First-principles data

When K2CaSnO4 (space group I-4) is calculated with HSE06 hybrid DFT, the computed band-gap energy is 4.38 eV.